Simulation summary

* Ni(UO2)2(PO4)2·12H2O (P-1, #2): r2SCAN+rVV10 (remark: the magnetic order is undecided) net magnetization 0.0 μ_B/atom
* Gd2MoO6 (gadolinium molybdenum oxide) (Ccce, #68): GGA-PBE net magnetization 0.0 μ_B/atom
* K2AgMnBr6 (potassium silver manganese bromide) (P21/c, #14): r2SCAN+U net magnetization 0.4 μ_B/atom
* K3VSe4 (potassium vanadium selenide) (Cmc21, #36): GGA-PBE net magnetization 0.0 μ_B/atom
* CdBeSi2P4 (I-4, #82): GGA-PBE net magnetization 0.0 μ_B/atom
* Ba2SrTe4 (C2/m): r2SCAN+rVV10 net magnetization 0.0 μ_B/atom
* SrBe4CdAs4 (strontium beryllium cadmium arsenide) (P-3m1, #164): HSE net magnetization 0.0 μ_B/atom
* Na3As (sodium arsenide) (P63cm, #185): r²SCAN net magnetization 0.0 μ_B/atom
* FeO (iron oxide) (C2/m, #12): r2SCAN+U net magnetization 0.1 μ_B/atom
* ordered Ba0.5Sr1.5NbMoO6 (P-4, #81): r2SCAN+U net magnetization 0.0 μ_B/atom
* TlOF (P4/nmm): r²SCAN net magnetization 0.0 μ_B/atom
* half-Heusler SnAuDy: r²SCAN (remark: 4f moments left out) net magnetization 0.0 μ_B/atom
* Heusler AlTiRu2: GGA-PBE net magnetization 0.0 μ_B/atom
* ordered PdI0.5Br1.5 (Cc, #9): HSE06+D3 net magnetization 0.0 μ_B/atom
* Li3MnSb2 (lithium manganese antimonide) (Ibam, #72): r²SCAN net magnetization 0.7 μ_B/atom
* HgMnO3 (mercury manganese oxide) (Pnma, #62): r2SCAN+U net magnetization 0.6 μ_B/atom
* KTl4Te3 (I4/mcm): r2SCAN+rVV10 net magnetization 0.0 μ_B/atom
* Zr3Nb2BeGe3 (zirconium niobium beryllium germanide) (P63/mcm, #193): r²SCAN net magnetization 0.0 μ_B/atom
* Cs2Co2O5 (cesium cobalt oxide) (R-3c, #167): r²SCAN net magnetization 0.0 μ_B/atom
* U5Si3C (P63/mcm, #193): r²SCAN net magnetization 0.1 μ_B/atom
* KBa2CrTe5 (potassium barium chromium telluride) (Amm2, #38): r2SCAN+rVV10 (remark: the magnetic order is undecided) net magnetization 0.0 μ_B/atom
* Li2ZnTiO4 (lithium zinc titanium oxide) (P21, #4): GGA-PBEsol net magnetization 0.0 μ_B/atom
* Ba-Hg compound BaHg (Pm-3m, #221): r²SCAN net magnetization 0.0 μ_B/atom
* RbRuI3 (P63/mmc): r²SCAN net magnetization 0.0 μ_B/atom